Calculated properties

At the r²SCAN on HSE06 geometries level, a vanadium-on-silicon substitution adjacent to a fluorine-on-carbon substitution in 4H-SiC in P63mc (4H polytype, charge 0, spin 1, on the hexagonal site of Si and the quasi-cubic site of C, about Cs symmetry, nucleus: V with 1 F at 1.95 Å and 3 C at 1.99 to 2.01 Å, part of the defect and with the most spin) (remark: transition-metal guests' couplings missed their lab check; the orbital term is left out, and may be large) shows an isotropic part of the ⁵¹V A tensor of -8.36 MHz and a dipolar ⁵¹V hyperfine coupling T (A∥ = a_iso + 2T) of -30.2 MHz. At the DD-PBE0 on HSE06 geometries level, a vanadium-on-hafnium substitution in monoclinic HfO2 in P21/c (charge -2, spin 3/2, about C1 symmetry, nucleus: V with 6 O at 2.04 to 2.29 Å, part of the defect and with the most spin) (remark: transition-metal guests' couplings missed their lab check; the orbital term is left out, and may be large) shows an isotropic part of the ⁵¹V A tensor of -145 MHz and a dipolar ⁵¹V hyperfine coupling T (A∥ = a_iso + 2T) of 5.32 MHz.